Calculated properties

CsH<sub>2</sub>Ni<sub>4</sub>Se<sub>2</sub> [Cmmm] by PBE → theoretical bandgap 0.00 eV
ThZr3Sb [Cmcm] by r²SCAN+rVV10 → theoretical bandgap 0.00 eV
LiLuO2 [I41/amd] by HSE06 → theoretical bandgap 5.92 eV
EuAlSiH [P3m1] by r2SCAN → theoretical bandgap 0.00 eV